First-principles data

Q: What does r2SCAN meta-GGA give for Ca$_{3}$MgNp$_{2}$N$_{6}$ [C2/m]?
A: The net magnetization is 0.27 T.

Q: What does r²SCAN+rVV10 give for Ag3CeCl8 [#166]?
A: The net magnetization is 0.038 T and the spin polarization at E$_{F}$ is -100 %.

Task: estimate the r²SCAN+rVV10 result for BaCuNpSe3 [P21/m].
Answer: net magnetization 0.29 T

Q: What does r²SCAN+U give for K$_{2}$CuCoF$_{6}$ [P4/mmm]?
A: The net magnetization is 0.18 T and the spin polarization at E$_{F}$ is 100 %.